We ran r2SCAN on Ba4CaZn5 in P4/mmm and found that its wavelength (dip in reflectance) is 650 nm and its reflectance (dip in reflectance) is 54 %.
When NaAu(CN3S2)2·3H2O in P-1 is calculated with r²SCAN+rVV10, the formation energy is -0.3 eV/atom.
We ran r²SCAN+rVV10 on CsCuS in Pnma and found that its electron density of states mass is 0.48 m_e, its effective density of conduction states at 300 K is 8.3e+18 per cm³, its distance to the next conduction band is 0.42 eV, its hole mass is 0.69 m_e, its hole density of states mass is 2.0 m_e and its effective density of valence states at 300 K is 7.3e+19 per cm³.
We ran r2SCAN on Ca2PtZn4Ga3 in P-4m2 and found that its absorption of a small sphere in water (400 to 700 nm) is 21 μm²/μm³ and its absorption of a small sphere in water (700 to 1350 nm) is 4.5 μm²/μm³.
When ScFe2B2 in I4/mmm is calculated with r2SCAN, the mean Bader charge (Sc) is 1.65 e, the mean Bader charge (Fe) is 0.09 e and the mean Bader charge (B) is -0.91 e.
We ran r2SCAN on Ag8AuF6 in P-3 and found that its permittivity at 633 nm (ε1) is 4.1 and its permittivity at 633 nm (ε2) is 2.9.
We ran r2SCAN on KEr2Cu3Se5 in Cmcm and found that its bulk over shear modulus is 1.65, its longitudinal sound speed is 3.79 km/s, its transverse sound speed is 2.19 km/s, its mean sound speed is 2.43 km/s, its Debye temperature is 257 K and its minimum lattice thermal conductivity is 0.57 W/(m K).
When Mn2TaSe6 in C2/m is calculated with r²SCAN+rVV10, the elastic constant (C46) is 13.7 GPa.
When Sc3P in Pnma is calculated with r2SCAN, the mean Bader charge (Sc) is 0.78 e and the mean Bader charge (P) is -2.34 e.
When CsCeNiS3 in Cmcm is calculated with r²SCAN+rVV10, the mean Bader charge (Cs) is 0.81 e, the mean Bader charge (Ce) is 1.90 e, the mean Bader charge (Ni) is 0.54 e and the mean Bader charge (S) is -1.08 e.
We ran HSE06 on CsCrBr3 in C2/c and found that its computed least direct gap is 2.85 eV.
When CrB-type LuGa is calculated with r2SCAN, the resistivity times mean free path along worst axis is 24.3 ×10⁻¹⁶ Ω m² and the spin polarisation of current is 31 %.